Simulation summary

| compound | case | theory | remark | E(+2/+1) − EV, with EV of amorphous Si3N4 [eV] | E(+1/0) − EV, with EV of amorphous Si3N4 [eV] |
|---|---|---|---|---|---|
| N dangling bond (backed by two Si) with added H near the interface of SiO2 on Si3N4 | 6.6 Å into the amorphous Si3N4 from interface 2 | HISS | one site in one model; the glass itself may hold the carrier; a lower structure may be missing; the same calculation in HSE06 missed its lab check | 0.30 | 0.36 |